Computed values

Calculations on GdYCo₄B₄ (space group P4/mmm, no. 123) with PBE+U yield a lattice parameter a of 3.551 Å and a lattice constant c of 9.529 Å.

Calculations on W₂Si₃C₅ (space group I-4m2, no. 119) with r2SCAN yield a lattice parameter a of 3.147 Å, a lattice constant c of 23.07 Å, a theoretical density of 7.443 g/cm^3 and a ⟨dNN⟩ of 1.925 Å.